Computed values

- In-Zn-O in the amorphous phase (In:Zn at. ratio 2:1), In atom (bonded to 6 O at 2.09 to 2.35 Å), defect-free, quenched sample 5: HSE06 on r2SCAN geometries (remark: such values missed their lab check, which had only other elements; a learned potential made the glass) QCC C_Q for In-115 165 MHz
- HfAl2O5 with an amorphous structure, one Ne atom, at one cell's bottleneck, in a ring of 2 Al, 2 Hf and 4 O atoms, centred 1.65 Å from the nearest atom of the undisturbed glass, closest contact Ne to Al 2.11 Å: r2SCAN+rVV10 (remark: a learned potential made the glass; bonds of the glass change) diffusion jump length λ 4.7 Å, largest shift in position of a glass atom from before to after the hop 0.3 Å, energy barrier for that single jump from its higher-energy side at coarser settings 1.74 eV, barrier height of that single hop above the lower of its two minima, at coarser numerical settings 2.33 eV
- In_i point defect near the interface of a-Al2O3 on a-InGaZn4O7, 1.6 Å into the amorphous InGaZn4O7 from interface 2, bonded to 5 O at charge +3, bonded to 4 O + 1 Zn at charge +1, Fermi level at the VBM of amorphous InGaZn4O7, against tetragonal In: HISS (remark: one site in one model; includes a wider rearrangement of the stack; the defect moves or rebonds away from this site; not converged with the cell's size; its depth differs with its charge; a hybrid's energy for a metal is a doubtful reference; not checked against measurements) formation energy of the +3 charge state -8.06 eV
- w-AlN, nickel at the aluminum position (NiAl), charge -1, 2 unpaired electrons: r²SCAN Ni off-centering distance d_off 0.05 Å
- gaseous Ge(OEt)3, name: triethoxogermanium: G0W0@ωB97X-D3(BJ)//ωB97X-D3(BJ) (remark: not checked against measurements) electron binding energy of occupied level 13, numbered downward from the highest with degenerate levels taken together 15.6 eV, electron binding energy of occupied level 14, numbered downward from the highest with degenerate levels taken together 15.7 eV, electron binding energy of occupied level 15, numbered downward from the highest with degenerate levels taken together 16.4 eV, electron binding energy of occupied level 16, numbered downward from the highest with degenerate levels taken together 17.8 eV, electron binding energy of occupied level 17, numbered downward from the highest with degenerate levels taken together 20.3 eV, electron binding energy of occupied level 18, numbered downward from the highest with degenerate levels taken together 20.7 eV
- ferroelectric orthorhombic (Pca2_1) Hf0.5Zr0.5O2(001) sandwiched between RuAl(110) electrodes under short-circuit conditions, 8 cation planes thick, ordered alloy, CsCl-type RuAl strained to fit the film, abrupt single-domain model, polarization counted from cubic fluorite, with 1 O added for each outermost cation at its top interface: LDA on r2SCAN+rVV10 geometries (remark: not checked against measurements; an electrode reconstructed; such voltages were far off in lab checks, mostly with the wrong sign) built-in bias from the top-minus-bottom electron barrier difference at zero electric displacement -0.05 V
- aqueous [Mo(C2H6O7P2)(H2O)4]⁺, octahedral, quartet, ligand bound by 2 phosphoryl O, protonated at alcohol O and phosphoryl O ×2; ligand, in any protonation state: 1-hydroxyethane-1,1-diphosphonate: ωB97M-V/SMD//B3LYP-D4 with no outer waters net atomic charge of molybdenum from intrinsic atomic orbitals 1.51 e, total IAO partial charge on 1-hydroxyethane-1,1-diphosphonate -1.19 e, mean IAO fragment charge per aquo ligand 0.17 e, max q_IAO(H) 0.448 e, integrated spin density on Mo 2.85
- monoclinic ZrO2 (space group P2_1/c), manganese at the zirconium position (MnZr), charge +1, spin 2, about C1 symmetry: r2SCAN on HSE06 geometries total net spin on manganese atoms 2.85 electrons, total net spin on oxygen atoms 1.15 electrons, total net spin on zirconium atoms 0.00 electrons
- O adatom added to Al/Rh-terminated RhAl(110) precovered with O at 5.9 nm⁻², 1.01 nm² cell: r2SCAN+rVV10//rev-vdW-DF2 (remark: the same calculation in rev-vdW-DF2 missed its lab check on clean surfaces) formation energy ΔE_f with respect to gaseous H2O and H2 -0.63 eV, E_ads − E_ads(clean surface), positive if weaker -0.04 eV
- clean anatase TiO2(101) surface, surface O atom (bonded to 2 Ti, and to Al of the adsorbate; level with the adsorbate-free surface's top heavy atom) beside intact adsorbed AlCl3, coverage 0.86 per nm²: HSE06 ΔSCF on r2SCAN+rVV10 geometries (remark: its lab check passed, but had no case like this) O 1s BE (vs. E_vac of the adsorbate-free surface, one-point calibration to experiment) 536.33 eV, O 1s BE shift from the substrate signal 0.69 eV
- Pca2₁ Hf0.5Zr0.5O2 with Y on 6.25% and W on 3.12% of the cation sites, stress-free, one quasi-random Zr15Hf14Y2WO64 cell: LDA (remark: not checked against measurements) computed band gap (counting any defect levels) 2.53 eV
- O adatom on Mo(110) precovered with 6.2 I atoms per nm², 1.12 nm² cell: rev-vdW-DF2 shortest adsorbate-to-substrate O–Mo bond distance 2.03 Å
- a-In–Ga–Zn–O with cation ratio In:Ga:Zn = 5:1:6, Ga atom (bonded to 4 O; 2.92 Å from the defect) at interstitial H (charge -1; as a hydroxyl; nearest metals Zn at 2.6 Å, In at 2.7 Å, Ga at 2.8 Å, In at 2.9 Å and In at 2.9 Å): r²SCAN (remark: such values missed their lab check; a learned potential made the glass; it may ionize in a larger cell; metals trap two of the electrons, and in HSE06 such forms are almost never as stable as charge +1) C_Q(⁷¹Ga) -15.9 MHz, asymmetry η_Q of the quadrupole coupling tensor 0.88
- gaseous AlMe3(SMe2), name: (dimethyl sulfide)trimethylaluminium: binary-encounter-Bethe (BEB) theory on G0W0 levels//ωB97X-D3(BJ) (remark: not checked against measurements) total cross section for ionization by electron impact at 10 eV 0.229 Å², total cross section for ionization by electron impact at 12 eV 1.25 Å², total cross section for ionization by electron impact at 15 eV 4.04 Å², total cross section for ionization by electron impact at 20 eV 9.70 Å², total cross section for ionization by electron impact at 30 eV 17.5 Å², total cross section for ionization by electron impact at 50 eV 23.1 Å²
- pristine Nb(110) surface, reaction CoCp(CO)2 → Co(C5H5)(CO)* + CO* (dissociative adsorption), 1.23 nm² cell: transition-state theory on RPBE//r2SCAN+rVV10 (remark: r2SCAN+rVV10 missed its lab check on barriers; a higher saddle may lie on the way) log10 of the rate constant in s⁻¹ from the adsorbed state at 100 °C 7.2, log10 of the rate constant in s⁻¹ from the adsorbed state at 200 °C 8.4, log10 of the rate constant in s⁻¹ from the adsorbed state at 300 °C 9.2, log10 of the rate constant in s⁻¹ from the adsorbed state at 400 °C 9.8
- free-standing MoSi2N4 monolayer with an Si adatom: r2SCAN+rVV10 (remark: not checked against measurements) formation energy when neutral (from diamond-structure Si) 4.00 eV